crystal & system & method & remark & result \\
\hline
dissociation of adsorbed O₂ into 2 O adatoms on Ru(0001) at a Cp coverage of 1.3 nm⁻² & 1.59 nm² cell & harmonic transition-state theory on rev-vdW-DF2 & this method missed its lab check on clean surfaces' barriers & log₁₀(k_−1/s⁻¹), reverse step, per site with θ = 1 for each reacting adsorbate, T = 300 °C -18.6 \\
β-Si₃N₄ & As atom occupying a Si lattice site (AsSi), charge 0, spin 1/2, about Cs symmetry, nucleus: Si with 4 N at 1.73 Å, 3.13 Å from the atom with the most spin & HSE06 & this charge is never the stable one; the isotropic part lacks core polarization & ²⁹Si principal hyperfine coupling constant (smallest in magnitude) -16.1 MHz; ²⁹Si A-tensor principal component of second-largest magnitude -16.2 MHz; ²⁹Si HF tensor principal value A_ii (largest in magnitude) -20.7 MHz \\
gaseous H2⁺ & doublet, cation of: hydrogen & ωB97X-D3(BJ) & - & energy of zero-point vibrations 0.133 eV; harmonic vibrational frequency 2150 cm-1 \\
transition state of the gas-phase silylation Rh(cod)Cp + SiH4 → Rh(SiH3)(cod) + CpH & singlet path, step 2 of 2; cod: 1,5-cyclooctadiene & ωB97X-D3(BJ) & - & H–C distance (bond formed in the reaction) 1.64 angstrom; MBO of the H–C bond that forms in the reaction 0.33 \\
methylated amorphous SiO2 (a model of SiOCH), with 2.8 Si-CH3 and 1.4 OH per nm² & 1,3-dimethylimidazol-2-ylidene adsorbed, 1.45 nm² cell & ωB97M-V//r2SCAN+rVV10 & not checked against measurements; one patch of a glass that a learned potential made; the slab may have a lower form & molecular adsorption energy (negative if bound) -1.19 eV \\
the product complex of the gas-phase abstraction MoH2Cp2 + H → MoHCp2 + H2 & doublet & r2SCAN-D4//ωB97X-D3(BJ) & not checked against measurements & relative enthalpy at 298 K (vs. separated reactants) -148.5 kJ mol⁻¹ \\
4H-SiC & Au interstitial defect (Auᵢ) & r2SCAN with HSE06 band edges & a lower state may be missing; spin-orbit coupling matters here, and is left out; less sure for a partly filled d or f shell; a charge may not be stable; the host's gap may be too narrow & trap level E_t − E_v (1+/0) 2.35 eV; trap depth E_c − E_t (1+/0) 0.79 eV; trap level E_t − E_v (0/1-) 2.36 eV; trap depth E_c − E_t (0/1-) 0.78 eV \\
am-InGaZnO₄ & O atom (bonded to 1 Ga and 2 Zn; 3.32 Å from the defect) at an O vacancy holding one H (charge +1; as H on metal; the missing O was bonded to 1 In, 2 Ga and 1 Zn; nearest metals Ga at 1.8 Å, Zn at 2.1 Å, In at 2.3 Å, Ga at 2.3 Å and Ga at 3.4 Å) & r2SCAN & not checked against measurements; a learned potential made the glass; without the cell's charged background, about 0.2 eV higher per unit of positive charge; with the core hole its sign may differ & O 1s BE shift (initial state only) vs. mean O BE of the defect-free film -0.42 eV; initial-state ΔBE(O 1s) vs. the same atom without the defect 0.15 eV \\